AgTiZr [I4mm], -1% uniaxial strain along [100] by TM => calculated band gap 0.00 eV